Computed values

Within r²SCAN ΔSCF on r²SCAN+rVV10 geometries, a C atom (bonded to H, 2 C and Hf; one of 8 alike) of intact adsorbed Hf(MeCp)2Me(OMe) on (0001) face of ruthenium with 25% of its hcp hollows filled by oxygen in a 2×2 superstructure (coverage 0.57 per nm²) (remark: its lab check passed, but had no case like this; at best metastable, as a reacted form is lower) is found to have a core-level C 1s binding energy (from the Fermi level, calibrated to one measured line) of 284.48 eV.